DFT results

r2SCAN meta-GGA gives the (11-20) surface plane of Ce-Mg-Rh compound CeMg2Rh3 [P-3m1, trigonal] an adsorption energy of CO by r2SCAN of -1.90 eV. r2SCAN meta-GGA gives the (111) surface of Ti2Rh6B [Fm-3m] an adsorption energy of CO by r2SCAN of -2.43 eV. r2SCAN meta-GGA gives Hf8C5 (hafnium carbide) [R-3m, rhombohedral] (remark: −3.71 eV on another face) an adsorption energy of CO by r2SCAN of -4.707 eV. r2SCAN meta-GGA gives the (10-10) H-phase Ti2AlN surface an adsorption energy of CO by r2SCAN of -1.661 eV. r2SCAN meta-GGA gives the (100) Hf3ZrBN3 surface [Pm-3m, cubic] an adsorption energy of CO by r2SCAN of -1.276 eV. r2SCAN meta-GGA gives the (001) surface plane of AgAu5Si (silver gold silicide) [P4/mmm, tetragonal] an adsorption energy of CO by r2SCAN of -0.45 eV. r2SCAN meta-GGA predicts that the (112) surface plane of Zr-Mn-Pd compound ZrMnPd6 [P4/mmm, tetragonal] has an adsorption energy of CO by r2SCAN of -2.067 eV. r2SCAN meta-GGA gives the (131) surface plane of Mn-Pt compound MnPt5 [Cmmm, orthorhombic] (slab: large) an adsorption energy of CO by r2SCAN of -1.86 eV.